the reaction MoO2I2(g) + 3 CH3OH(g) → Mo(s) + 3 HCHO(g) + 2 H2O(g) + 2 HI(g) was studied in RPBE//rev-vdW-DF2 (remark: this method missed its lab check, putting depositions too far uphill), where its E_elec(products) − E_elec(reactants) equals 4.07 eV, its ΔG at 200 °C with each gas at 1 bar equals 1.66 eV, its ΔG at 300 °C with each gas at 1 bar equals 1.26 eV and its ΔG at 400 °C with each gas at 1 bar equals 0.86 eV. Within rev-vdW-DF2, the reaction 3 Al(CH3)3(g) + 1/2 [RhCl3]2(g) + 3/2 H2(g) → Rh(s) + 3 Al(CH3)2Cl(g) + 3 CH4(g) (remark: this method missed its lab check, putting depositions too far uphill) is found to have an E_elec(products) − E_elec(reactants) of -7.29 eV, a ΔG at 200 °C with each gas at 1 bar of -7.44 eV, a ΔG at 300 °C with each gas at 1 bar of -7.52 eV and a ΔG at 400 °C with each gas at 1 bar of -7.59 eV. Within RPBE//rev-vdW-DF2, the reaction Ru(EtCp)(dmpd)(g) + chd(g) → Ru(s) + cyclo[C(CHCH3)CHCHCHCH](g) + cyclo[CH2CH2CH2CH2CHCH](g) + 2 CH3CCH(g) + 1/2 C2H4(g) (chd: 1,3-cyclohexadiene, dmpd: 2,4-dimethylpentadienyl) (remark: this method missed its lab check, putting depositions too far uphill) is found to have an E_elec(products) − E_elec(reactants) of 2.80 eV, a ΔG at 200 °C with each gas at 1 bar of 0.35 eV, a ΔG at 300 °C with each gas at 1 bar of -0.11 eV and a ΔG at 400 °C with each gas at 1 bar of -0.57 eV. Within optB88-vdW//rev-vdW-DF2, the reaction of IrH(CO)4(g) with 4 H2O(g) to give Ir(s), 4 CO2(g) and 9/2 H2(g) (remark: this method missed its lab check, putting depositions too far uphill) is found to have an E_elec(products) − E_elec(reactants) of -0.54 eV, a ΔG at 200 °C with each gas at 1 bar of -2.71 eV, a ΔG at 300 °C with each gas at 1 bar of -3.01 eV and a ΔG at 400 °C with each gas at 1 bar of -3.33 eV.